First-principles data

Q: What does r2SCAN ΔSCF on r2SCAN+rVV10 geometries give for a surface Ru atom (bonded to 9 Ru, and to F of the adsorbate; 1.2 Å below the adsorbate-free surface's top heavy atom) beside intact adsorbed CF2 on (2×2)-O/Ru(0001) (0.25 ML, hcp hollow) (coverage 0.99 per nm²) (remark: its lab check passed, but had no case like this; at best metastable, as a reacted form is lower)?
A: The Ru 3d5/2 binding energy (referenced to the Fermi level, calibrated to one measured line) is 279.56 eV, the ΔBE(Ru 3d5/2) vs. the substrate peak is -0.43 eV, the initial-state Ru 3d5/2 chemical shift referenced to the substrate signal is -0.36 eV and the final-state contribution to the Ru 3d5/2 core-level shift relative to the substrate peak is -0.07 eV.

Task: estimate the r2SCAN+rVV10 result for the band of the C-C stretch of CH3 bonded to C (2 modes per cell) at the reacting site before the step ZnEt* → Zn* + Et* (earlier: ZnEt2 dissociates at its bond to Et) on bare Ir(111) surface (1.0 nm² cell).
Answer: average length of the bonds undergoing the stretching vibration 1.519 angstrom